First-principles data

Within HSE06, ZrRu2Sn in Fm-3m (-1% equibiaxial strain in (001)) is found to have an energy relative to the unstrained cell of 4.487 meV/atom and a mean in-plane stress, positive in tension of -4.444 GPa.